{"compound": "bare RuAl(110)", "system": "C atom (bonded to H, 2 C and Mg; one of 2 alike) of intact adsorbed MgCp2, coverage 1.00 per nm²", "method": "r2SCAN ΔSCF on r2SCAN+rVV10 geometries", "remark": "not checked against measurements; partly dissociated, with a bond stretched by over 18%; at best metastable, as a reacted form is lower", "core-level C 1s binding-energy shift (relative to C bonded to H, 2 C and Mg in gaseous MgCp2, after adding the adsorbate-free surface's work function) [eV]": -1.07, "initial-state part of the C 1s shift (relative to C bonded to H, 2 C and Mg in gaseous MgCp2, after adding the adsorbate-free surface's work function) [eV]": 1.23, "final-state (screening) part of the C 1s shift (relative to C bonded to H, 2 C and Mg in gaseous MgCp2, after adding the adsorbate-free surface's work function) [eV]": -2.30}
{"compound": "atomic boron on Cu(110)", "system": "boron coverage of 1.8 nm⁻², most stable position", "method": "RPBE on rescaled rev-vdW-DF2 geometries", "remark": "the same calculation in rev-vdW-DF2 missed its lab check on pure metals", "binding energy of B to the surface with respect to gaseous BH₃ minus 3/2 H₂ (negative when exothermic) [eV]": 0.37}
{"compound": "surface step Ir(acac)(CO)₂* → Ir(CO)₂* + acac* on the iridium (111) surface predosed with 11.2 Al per nm²", "system": "1.61 nm² cell, acac: acetylacetonate", "method": "rev-vdW-DF2", "remark": "this method missed its lab check on clean surfaces' barriers; the surface itself rearranges; the layer rearranges into a higher form than its reference, and a lower one may exist; the search may have missed a lower arrangement of the layer; no saddle was found on the path; it binds differently on the clean surface", "E_max(covered) − E_max(clean) along the proposed path, each referenced to the gas [eV]": -1.99}
{"compound": "decomposition of adsorbed Si₃H₈ to adsorbed SiH₃SiHSiH₃ and adsorbed H on silicon-terminated C54 TiSi₂(111) with 15.4 preadsorbed fluorine atoms per square nanometer", "system": "1.36 nm² of surface per periodic cell", "method": "RPBE//rev-vdW-DF2", "remark": "the surface itself rearranges; the layer rearranges into a lower form than its reference; an adsorbed state may be short-lived; it may split as it lands; the layer has a lower arrangement that the search missed; counts from the reactant's rearranged layer; the top may be too high, as its layer is in a higher form than the reactant's; may include a further rebuilding of the surface; the reactant is unbound in this method, so this means little", "intrinsic activation energy of the surface step, from the adsorbed reactant [eV]": 2.90}
{"compound": "gaseous BMe2(acac)", "system": "name: (acetylacetonato)dimethylborane", "method": "r2SCAN-D4//ωB97X-D3(BJ)", "remark": "not checked against measurements", "vertical IE [eV]": 8.28, "adiabatic ionization potential [eV]": 7.76, "VEA [eV]": 0.28, "adiabatic electron affinity [eV]": 0.68, "anion vertical electron detachment energy (VEDE) [eV]": 0.88}
{"compound": "clean Ta(110)", "system": "band of the bend of CH bonded to two C and Ta (mixed with the C-C stretch of CH bonded to two C and Ta; bend of CH bonded to two C and two Ta; the higher in wavenumber of 2 such; one mode per cell) at the reacting site after the step RuCp2 → Ru(C5H5)* + C5H5*, cell covering 1.2 square nanometres", "method": "r2SCAN+rVV10", "remark": "such values missed their lab check in r2SCAN+rVV10; the product may have lower forms", "harmonic vibrational frequency [1/cm]": 1314}
{"compound": "zinc-blende silicon carbide", "system": "arsenic substituting for carbon (As(C)), net charge +1 e", "method": "r2SCAN + T-matrix", "remark": "not checked against measurements; the defect's scattering is probably a little low; a charged defect's resonance can depend on the cell's size", "lowest resonant phonon-scattering frequency, sharp or broad, from the scattering phase shifts [THz]": 5.6}
{"compound": "reactant complex of the gas-phase abstraction Ni(tmeda)Cl2 + F → Ni(CH3N(CH3)CH2CHN(CH3)CH3)Cl2 + HF", "system": "doublet; tmeda: tetramethylethylenediamine", "method": "ωB97X-D3(BJ)", "remark": "spin-contaminated", "entropy with respect to the infinitely separated reactants (298 K, 1 bar) [J/(mol K)]": -153.5, "length of the additional Ni-F bond between the two reactants [Å]": 1.81, "MBO(Ni–F) for the additional bond between reactants 1 and 2": 0.68, "Hirshfeld fragment charge (first reactant) [e]": 0.30, "sum of atomic spin populations over the first reactant": 0.99}
{"compound": "anatase titania", "system": "nitrogen substituting for oxygen complexed with nitrogen substituting for oxygen (N(O)–N(O)), charge +1, spin 1/2, about Cs symmetry, nucleus: N with 1 N at 1.31 Å and 3 Ti at 2.05 to 2.23 Å, part of the defect and with the most spin", "method": "HSE", "remark": "this charge is never the stable one", "¹⁴N isotropic hyperfine coupling constant [MHz]": 11.0, "dipolar hyperfine coupling T of ¹⁴N (A∥ = A_iso + 2T) [MHz]": 18.8, "¹⁴N nuclear quadrupole coupling constant [MHz]": -2.14, "EFG asymmetry (V_xx − V_yy)/V_zz": 0.04, "local spin population from Voronoi analysis [electrons]": 0.381, "s contribution to the site's PAW-sphere spin magnetisation [electrons]": 0.008}
{"compound": "non-defective In-O bond near the Al₂O₃-on-In₀.₅Ga₀.₅As(001) interface (cation-terminated)", "system": "0.5 Å into the amorphous Al2O3 from interface 1, the upper cation-terminated (001) face of In0.5Ga0.5As against Al2O3, total charge 0, reaction: among the atoms of In-O + H2, a step that breaks As-In, As-In, Ga-O, In-O and H-H and forms In-O, In-O, Ga-H and O-H", "method": "HISS", "remark": "one path at one site in one model; not checked against measurements", "initial-state energy relative to the isolated neutral site and gas-phase H₂ [eV]": 0.53}
{"compound": "tungsten", "space_group": "Im3̄m", "system": "ordered Li-for-W substitution (1 per 16 W sites), neutral W₁₅Li supercell, space group Pm-3m, uniaxial tension along [100], transverse stresses relaxed", "method": "GGA-PBEsol", "remark": "not checked against measurements; earlier instabilities weren't tested", "ideal tensile strength σ_ideal at the first Cauchy stress maximum [GPa]": 26.3, "engineering strain at the peak of the tensile stress–strain curve [%]": 15, "change in ideal tensile strength relative to the pure host [%]": -12.0}
{"compound": "4H-SiC (space group P6₃mc) in which Tl replaces 6.25% of the C atoms (3.0×10²¹ cm⁻³)", "system": "periodically repeated neutral dopants, h site coordinated by 4 Si, r2SCAN lattice constants of the pristine host, site symmetry 3m, no SOC", "method": "LAK on r2SCAN geometries", "remark": "not checked against measurements; the structure may be peculiar to so small a cell; another form is close in energy, and other methods may prefer it", "calculated average energy of the lowest dopant band in the gap above the VB edge [eV]": 0.34, "calculated lower edge of the lowest in-gap impurity band relative to the VBM [eV]": -0.06, "calculated top of the lowest impurity band in the gap above the valence band edge [eV]": 0.65, "occupancy of the lowest in-gap impurity band [%]": 100, "localisation on the Tl atom of the lowest in-gap impurity band [%]": 16, "weight on Tl neighbor sites of the lowest-lying impurity band in the gap [%]": 30}